At the r2SCAN level, intermetallic ScCuBe₄ (P-6m2, #187) shows a formation energy of -0.2 eV per atom.

According to r2SCAN, HoZrO3 (Pnma) has a formation energy of -3.5 eV per atom.

According to HSE06, YTiSbO₆ (P312, #149) has a formation energy of -2.7 eV per atom.

At the PBE level, intermetallic Ra₃Ba (Pm-3m, #221) shows a formation energy of 0.0 eV per atom.

At the r2SCAN+D4 level, LiLuC (Pnma) shows a formation energy of -0.3 eV per atom.

At the r2SCAN+rVV10 level, sodium thallium gallium antimonide (NaTl₂GaSb₂) (Ibam, #72) shows a formation energy of -0.2 eV per atom.

At the r2SCAN level, Re3AlSi3B2 (Amm2) shows a formation energy of -0.1 eV per atom.

According to r2SCAN+rVV10, LiGeBO₄ (I-4, #82) has a formation energy of -2.3 eV per atom.

At the PBE level, yttrium magnesium indium telluride (YMgInTe₃) (R3m, #160) shows a formation energy of -0.9 eV per atom.

According to r2SCAN, lithium scandium sulfide (LiScS₂) (R-3m, #166) has a formation energy of -2.0 eV per atom.

According to r2SCAN, CuInSnS4 (Imma) has a formation energy of -0.6 eV per atom.

According to r2SCAN, KReO₄ (potassium perrhenate) (I4₁/amd, #141) has a formation energy of -2.0 eV per atom. Experiment gives KReO4 (I41/a) a formation enthalpy of -264.02 kcal/mol (298 K).